[phonons alone in PBEsol, with the spins held in order, at 300 K] cubic Mo₇Mn (No. 229): intrinsic (phonon-limited) resistivity ρ at 300 K = 9.74 μΩ·cm, electron mean free path due to electron-phonon scattering at 300 K = 9.6 nm
[phonons alone in PBEsol, with the spins held in order, at 300 K] L10 CoNi: intrinsic (phonon-limited) resistivity ρ at 300 K = 1.89 μΩ·cm, electron mean free path due to electron-phonon scattering at 300 K = 68.6 nm [experiment: CoNi (Fm-3m): resistivity = 24 μΩ cm (298 K)]
[phonons alone in PBEsol, with the spins held in order, at 300 K] CaCu5-type YFe₅ (remark: relaxed again to a volume 10% smaller than its try's): intrinsic (phonon-limited) resistivity ρ at 300 K = 17.25 μΩ·cm, electron mean free path due to electron-phonon scattering at 300 K = 6.3 nm
[phonons alone in PBEsol, with the spins held in order, at 300 K] D019 Fe₃Sn: intrinsic (phonon-limited) resistivity ρ at 300 K = 21.09 μΩ·cm, electron mean free path due to electron-phonon scattering at 300 K = 7.6 nm